First-principles data

Crystal; Symmetry; Functional; cv at 298 K [J/g·K]
YSc2In3Se6; C2/m; r2SCAN+rVV10; 0.290